Within r2SCAN+rVV10, InAlS2 [Ima2] is found to have a harmonic average of the effective mass of holes over crystal directions of 0.534 mₑ and an energy relative to the I4/mcm phase of 74.81 meV per atom.
Within rev-vdW-DF2, COS [No. 160] ((10-10)-plane biaxial strain: -1%) (remark: doubtful) is found to have a harmonic average of the effective mass of holes over crystal directions of 3.646 mₑ.